First-principles data

When an ordered monolayer of the thiol C12H26S (R-SH → RS* + ½ H2, R = dodecyl) on clean platinum (111) surface (5 molecules/nm², 1 per cell) is calculated with rev-vdW-DF2 (remark: not checked against measurements), the reaction energy per molecule relative to the uncoated surface and gas-phase molecules (negative = favorable) is -2.34 eV, the reaction energy per unit area relative to the uncoated surface and gas-phase molecules (negative = favorable) is -11.7 eV/nm² and the work function of the surface without the monolayer is 5.98 eV. We ran DFT-r2SCAN on polar orthorhombic (Pca21) ZrO2 with Sb on 12.5% of the cation sites and compensating vacancies on 3.12% of the O sites (no applied stress, one quasirandom Zr28Sb4O62 supercell, single-domain homogeneous reversal by way of the T phase (P4_2/nmc)) (remark: the same calculation in r2SCAN+rVV10 missed its lab check; probably an upper bound; real films switch at far lower fields) and found that its intrinsic coercive field from max. dE/dP along the path, forward switching is 11.8 MV/cm and its backward intrinsic coercive field (maximum-slope estimate from the switching path) is 4.3 MV/cm. We ran DFT-HSE06 on a Si dangling bond (Si₂O back-bonds) near the interface of SiO2 with Si0.75Ge0.25(001) strained to the Si lattice (0.7 Å into the Si0.75Ge0.25 from interface 2, total charge 0, reaction: Si• + H2O → Si-OH + H) (remark: one path at one site in one model; the released atom ends up bonded, not free; an end point may not be fully relaxed; the path dips below its start; not checked against measurements) and found that its initial-state energy relative to the isolated neutral dangling bond and gas-phase H2O is 1.08 eV. We ran transition-state theory on rev-vdW-DF2//r²SCAN+rVV10 on the reaction WCl5 → WCl4* + Cl* at a full inhibitor layer of acetic acid (bound by AcOH → C2H3O2* + ½ H2; 7.4 per nm²) on pristine W(110) (A = 1.48 nm², P = 10 Pa) (remark: not checked against measurements; from a constrained structure, not a true saddle; the adsorbed precursor is ionized, so this holds only at about one per cell; with estimated vibrations) and found that its log10 of the rate constant from the adsorbed state in s⁻¹ at 400 °C is -28.3. We ran ωB97M-V//ωB97X-D3(BJ) on the electron-induced dipolar dissociation of gaseous BOI into BO⁻ and I⁺ (remark: not checked against measurements) and found that its Eth (thermochemical, 0 K) is 11.29 eV. When the surface reaction Rh(acac)3(ads) → Rh(acac)2(ads) + acac(ads) on Rh(111) at an initial H coverage of 7.6 nm⁻² (1.57 nm² cell, acac: acetylacetonate) is calculated with harmonic transition-state theory on rev-vdW-DF2 (remark: this method missed its lab check on clean surfaces' barriers; any barrier to entering the layer is left out; no saddle, and the path may rise further; may be too fast, as any rise to the separated fragments isn't counted), the log₁₀ of the reaction probability per gas-surface collision at 300 °C, without blocking by the layer is -0.8. We ran ωB97M-V//r²SCAN+rVV10 with a CCSD(T) cluster correction on the etch step (*Si)Si(OH)3 + H2O(g) → *SiH + Si(OH)4(g) (H2O breaking the last Si-Si back bond) on H-terminated Si(111) with one H per top-layer Si atom (1.15 nm² supercell) (remark: not checked against measurements; the reference surface relaxed to a lower form) and found that its binding energy of the reactant on the surface before reaction (negative if bound) is -0.46 eV, its ΔE_rxn (separated reactants → separated products) is -0.87 eV, its energy of reaction from the isolated reactants to the adsorbed products, without desorption is -1.14 eV and its E_des of the gaseous product is 0.27 eV. When the elementary step MoHOCl2* + * → MoOCl2* + H* on Mo(110) is calculated with r²SCAN+rVV10//rev-vdW-DF2 (remark: this method puts whole depositions too far uphill; a pose with a barely broken bond is lower), the reaction energy at infinite separation of the adsorbed species is -0.10 eV. When the reaction Mg(C5H5)2(g) + H* → MgC5H5* + C5H6(g) (exchange with a surface group; the molecule's C atom bonds to the surface group's H atom, and the rest of the molecule stays on the surface) at a surface N adatom on H-covered AlN(0001)-(2×2) surface with N adatoms (1.00 nm² supercell) is calculated with r²SCAN+rVV10 (remark: the saddle covers only a later part of the step), the ΔZPE‡ from the initial state of the path is -0.10 eV and the zero-point correction to ETS, with the separated reactants as the zero of energy is -0.14 eV. We ran LAK on r²SCAN geometries on an O atom (bonded to 1 In and 3 Zn; 3.27 Å from the defect) at an O vacancy (charge 0; the missing O was bonded to 2 In and 2 Zn; nearest metals Zn at 1.6 Å, In at 2.0 Å, Zn at 2.2 Å, In at 2.6 Å and Zn at 2.7 Å) in amorphous In-Zn oxide (In:Zn = 1:3) (remark: such values missed their lab check; a learned potential made the glass; it may ionize in a larger cell; the sign means little, as η is near 1) and found that its electric quadrupole coupling constant C_Q of the O-17 nucleus is 2.12 MHz. When an O atom (bonded to 3 In; 3.16 Å from the defect) at interstitial H (charge -1; as H on metal; nearest metals Zn at 1.6 Å, Zn at 2.6 Å, Ga at 2.7 Å, Zn at 3.1 Å and In at 3.1 Å) in InGaZnO4 in a low-density amorphous state at 5.24 g/cm³ is calculated with DFT-r2SCAN (remark: such values missed their lab check; a learned potential made the glass; usually not the lowest form at this charge), the electric quadrupole coupling constant C_Q of the O-17 nucleus is 4.85 MHz and the quadrupole asymmetry parameter η is 0.52. We ran a collision-limit estimate on ωB97M-V//PBE0-D3(BJ) on the gas-phase reaction WOF4(NH2Me) → WOF4 + MeNH2 (remark: not checked against measurements) and found that its log10 of the upper limit to the high-pressure-limit rate constant (s⁻¹) at 200 °C is 5.1, its log10 of the upper limit to the high-pressure-limit rate constant (s⁻¹) at 300 °C is 7.3 and its log10 of the upper limit to the high-pressure-limit rate constant (s⁻¹) at 400 °C is 8.9. We ran rev-vdW-DF2 on r²SCAN+rVV10 geometries on the reaction Si-O + HF → Si-F + H-O of one molecule with one Si-O bond in a-Si2N2O (one site picked for a low-lying TS, d(Si–O) = 1.63 Å, ∠Si–O–Si = 122°, attacked Si bound to 3 O + 1 N, leaving O to 2 Si) (remark: the same calculation in r2SCAN+rVV10 missed its lab check on reaction energies; a learned potential made the glass; the attacked bond doesn't fully break) and found that its energy of the product minus that of the free molecule plus the empty glass is -0.57 eV. We ran scalar-relativistic r²SCAN on the Cl–Ar pair (neutral atoms, isolated) (for the lowest state found, signed by the polarity of the argon end) and found that its electric dipole moment at an internuclear distance of 0.45 Å is 2.48 D, its electric dipole moment at an internuclear distance of 0.5 Å is 1.72 D, its electric dipole moment at an internuclear distance of 0.6 Å is 1.21 D, its electric dipole moment at an internuclear distance of 0.7 Å is 0.80 D, its electric dipole moment at an internuclear distance of 0.8 Å is 0.67 D and its electric dipole moment at an internuclear distance of 0.9 Å is 0.68 D. We ran LC-ωPBE-D3(BJ)/SMD//B3LYP-D4 on the aqueous etch step in which HF breaks the Si-O bond of the Hf-silicate cluster Si(OH)3-OHf(OH)3 (3 additional explicit waters, etchant concentration 1 mol/L, associative mechanism, alternative to the lowest-energy path located) (remark: this method missed its lab check; the metal has fewer neighbors than in many solids, so may react far more easily than its film; the metal may hold too few waters; forms with a further bridge, which can be much lower, were left out) and found that its Δ‡G at 25 °C (greatest increase from the reactants or any preceding local minimum) is 68.5 kJ mol⁻¹. When Sn-segregated Cu(111)/3C-SiC(-1-1-1) coincidence interface, C-terminated (one impurity atom per 0.72 nm², near-coincidence match of 13:9 surface cells, in-plane rotation 13.9°, misfit accommodated by straining SiC -1.4% and -1.4%) is calculated with RPBE (remark: not checked against measurements; an idealized interface, with no sites tried inside the SiC), the segregation energy at the preferred site with respect to the substitutional position in bulk Cu (negative = exothermic) is -0.32 eV. We ran PBE0-D3(BJ)//ωB97X-D3(BJ) on the gas-phase ion-pair formation e⁻ + Ir(acac)(CO)2 → Ir(acac)(CO)⁻ + CO⁺ + e⁻ (acac: acetylacetonato) (remark: not checked against measurements) and found that its Eth (thermochemical, 0 K) is 15.51 eV. When the gas-phase reaction Ga(OtBu)3 → Ga(OtBu)2 + OtBu is calculated with a collision-limit estimate on r²SCAN-D4//PBE0-D3(BJ) (remark: not checked against measurements), the log10 of the upper limit to the high-pressure-limit rate constant (s⁻¹) at 200 °C is -18.1, the log10 of the upper limit to the high-pressure-limit rate constant (s⁻¹) at 300 °C is -11.3 and the log10 of the upper limit to the high-pressure-limit rate constant (s⁻¹) at 400 °C is -6.5. We ran RPBE//rev-vdW-DF2 on the reaction N2H4* + F* → NH2NH* + HF* on Ru(0001) (remark: a lower minimum lies just before the saddle) and found that its E_act vs. separately adsorbed reactants is 0.19 eV. When Al(CH3CH(CH2)CH3) adsorbed on Al-terminated Al3Ta(110) is calculated with rev-vdW-DF2, the shortest Al(adsorbate)–Al(surface) bond length is 2.60 Å, the minimum adsorbate–surface Al–Ta distance is 2.65 Å, the d_Al–C of the adsorbed species is 1.98 Å and the length of the longest C-C bond within the adsorbed species is 1.54 Å. We ran scalar-relativistic r²SCAN on the Ni–Sb pair (neutral atoms, isolated) (for the lowest state found, signed by the polarity of the antimony end) and found that its electric dipole moment at an internuclear distance of 1.3 Å is 0.38 D, its electric dipole moment at an internuclear distance of 1.4 Å is -0.12 D, its electric dipole moment at an internuclear distance of 1.5 Å is -0.51 D, its electric dipole moment at an internuclear distance of 1.6 Å is -0.82 D, its electric dipole moment at an internuclear distance of 1.8 Å is -1.20 D and its electric dipole moment at an internuclear distance of 2 Å is -1.45 D. We ran rev-vdW-DF2 on iodine substituting for a single silicon atom 3.1 Å beneath the nickel-terminated (100) surface of delta-Ni2Si (indices refer to a cell with b < a < c) (remark: this method missed its lab check on pure metals; the clean slab may be magnetic; metastable, as a structure with a displaced host atom lies lower) and found that its substitutional formation energy E_f (μ_I from gaseous HI minus 1/2 H2, μ_Si from bulk solid Si) is 3.82 eV. When aqueous [SeO2(OH)]⁻ (trigonal pyramidal, singlet) is calculated with ωB97M-V/SMD//B3LYP-D4 with 12 explicit outer waters, the avg. total IAO charge on outer H₂O is -0.37 e. When an isolated pair of neutral H and B atoms (lowest electronic state found, the interaction energy over the bare nuclei's repulsion) is calculated with scalar-relativistic r²SCAN (remark: not checked against measurements), the ratio of the interatomic potential to the unscreened nuclear Coulomb repulsion at 0.25 Å is 0.391, the ratio of the interatomic potential to the unscreened nuclear Coulomb repulsion at 0.3 Å is 0.336, the ratio of the interatomic potential to the unscreened nuclear Coulomb repulsion at 0.35 Å is 0.285, the ratio of the interatomic potential to the unscreened nuclear Coulomb repulsion at 0.4 Å is 0.239, the ratio of the interatomic potential to the unscreened nuclear Coulomb repulsion at 0.45 Å is 0.196 and the ratio of the interatomic potential to the unscreened nuclear Coulomb repulsion at 0.5 Å is 0.158.